F on O's site in amorphous Ga-Zn oxide (Ga:Zn = 1:1), at an O site originally bonded to Ga at 1.80 Å, Ga at 1.83 Å, Zn at 1.95 Å / DFT-HSE06 (remark: a learned potential made the glass; not checked against measurements; one site in one model) / transition level ε(+1/-1) measured down from the CBM -0.43 eV
C_B next to an adsorbed H atom in freestanding single-layer h-BN / r²SCAN+rVV10 with spin–orbit coupling (remark: the conduction band edge is a weakly bound state; such values missed their lab check) / transition level ε(0/-1) measured down from the CBM -0.55 eV
N on O's site in amorphous In-Zn oxide (In:Zn = 1:2), at an O site originally bonded to Zn at 1.92 Å, Zn at 1.99 Å, Zn at 2.06 Å, In at 2.28 Å / DFT-HSE06 (remark: a learned potential made the glass; not checked against measurements, and a related check on crystals missed; a single hole may be bound too weakly; one site in one model) / donor ionization energy (+1/0) 0.01 eV / transition level ε(0/-1) measured down from the CBM 0.38 eV / transition level ε(+1/0) measured from the VBM 2.04 eV / acceptor ionization energy (0/-1) 1.67 eV
interstitial H in non-crystalline In-Ga oxide of metal ratio In:Ga = 1:5, mean over sites / DD-PBE0 (remark: a learned potential made the glass; not checked against measurements) / (+1/-1) transition level below the conduction band minimum (only hydride configurations counted for charge -1) -0.02 eV